Simulation summary

r²SCAN gives ZrAuTl (No. 216) a static dielectric constant κ of 25.7.
r2SCAN+rVV10 predicts that Sr2Cu6P5 (I4/mmm) has a total magnetic moment per atom of 0.00 μ_B/atom.
r2SCAN+rVV10 with independent particles and HSE06's gap gives ScCl3 (scandium chloride) (No. 148) an electronic contribution to the relative permittivity at the independent-particle level of 3.39, a νd of 28.8, a polarization anisotropy of the absorption onset of 0.00 eV and an α(589 nm) of 0.00 per μm.
r²SCAN predicts that Ba3UO6 (No. 14) has a calculated smallest valence-to-conduction band separation at the same k-point of 2.46 eV.
r2SCAN+rVV10 gives TlNbO3 (thallium niobate) (No. 99) a total magnetic moment per atom of 0.00 μ_B/atom.
r²SCAN predicts that SrAuSi3 (No. 107) has a volume of 19.4 A^3/atom.
r2SCAN+rVV10 gives CaCuICl2 (No. 164) an average electron effective mass of 0.96 m₀.
r²SCAN gives MgGa2 (No. 65) an enthalpy of formation of -0.07 eV per atom. Measurements on MgGa2 (phase not stated) find a formation enthalpy of -27.72 kJ/mol, or -0.09575 eV/atom (derived from measured fusion and liquid mixing enthalpies, fusion and mixing calorimetry).
r2SCAN+rVV10 gives K3AgCl4 (R3m) (remark: without LO-TO splitting) a top zone-centre optical mode of 199 1/cm.
r2SCAN+rVV10 predicts that K3NaH4 (No. 166) has a crystallographic density Dx of 1.51 g/cm³, a formation energy with respect to competing phases of 25 meV/atom and a cohesive energy per atom of 1.94 eV per atom.
r²SCAN gives ScGa3O6 (No. 33) a volume of 10.8 A^3/atom.
r2SCAN+rVV10, from the Fermi surface gives Lu3Ir2Si3 (No. 63) a ⟨ωp⟩ of 2.24 eV.
PBEsol with the coupling to phonons predicts that CaZrTcH6 (No. 216) has a γ of 18.93 mJ/(mol K²).
GW (G0W0 from r2SCAN) predicts that InBF4 (indium(I) tetrafluoroborate) (No. 160) has a calculated band gap of 8.01 eV.
r²SCAN gives SrCaSn2O6 (No. 146) an electronic contribution to the dielectric constant from r2SCAN of 3.56.
r²SCAN gives LiGd2S3 (No. 15) an enthalpy of formation of -2.14 eV per atom.
r2SCAN+rVV10 predicts that CsInSiO4 (No. 33) has a volume of 18.1 A^3/atom.
G0W0 from r2SCAN (with r2SCAN's spin-orbit coupling added) gives AgScS2 (No. 160) a calculated minimum direct band gap (G0W0+SOC) of 3.21 eV and a calculated offset of the smallest direct gap above the band gap in G0W0 with SOC of 0.78 eV.
phonons alone in PBEsol, at 300 K predicts that ThBeGe (No. 194) has a 300 K mean free path of conduction electrons of 28.2 nm.
r²SCAN gives FeAsS (iron arsenic sulfide) (No. 14) a total magnetic moment per atom of 0.00 μ_B/atom.
HSE06 predicts that SrCu2SiSe4 (No. 23) has a calculated band gap of 1.30 eV.
r²SCAN gives LiBaF3 (lithium barium fluoride) (No. 221) (remark: without LO-TO splitting) a top zone-centre optical mode of 378 1/cm.
r2SCAN+rVV10 predicts that Li2BrO2(ClO2) (No. 8) has a total magnetic moment per atom of 0.00 μ_B/atom.
PBEsol predicts that NaRh2As2 (No. 139) has a 300 K nanowire resistivity for a square cross section 8 nm on a side of 57.9 μΩ-cm.